monoclinic hafnium oxide, Mo_Hf defect, M_tot = 2 μ_B at q = 0, M_tot = 3 μ_B at q = -1 | HISS (remark: this method missed its lab check) | transition level above valence band (0/-1): 4.40 eV | transition level below conduction band (0/-1): 2.18 eV
IGZO (P2/m), Os_Ga defect, Ga and Zn ordered in rows, charge +3, spin 1, about Cs symmetry, nucleus: O with 1 Os at 1.76 Å and 2 Zn at 2.15 Å, 1.76 Å from the atom with the most spin | HSE06 | net p spin on the atom (in its PAW sphere): 0.114 electrons
low-density amorphous form of SiO2, reaction Si-O + HF → Si-F + H-O of one molecule with one Si-O bond, transition state for attack on a representative 1.62 Å Si–O bond, attacked Si coordinated by 4 O, leaving O by 2 Si at 125° to that bond | r2SCAN+rVV10 (remark: the glass is a bond-switching model; the attacked bond doesn't fully break) | Bader charge of the attacked Si: 3.27 e | Bader charge of the leaving O: -1.58 e | Bader charge of the molecule's F: -0.81 e | Bader charge of the transferred H: 0.70 e
gas-phase dissociative ionization e⁻ + PhCN → C7H4N (SMILES N#Cc1[c]cccc1) + H⁺ + 2 e⁻, parent molecule: benzonitrile | r2SCAN-D4//ωB97X-D3(BJ) | thermochemical threshold energy at 0 K: 18.23 eV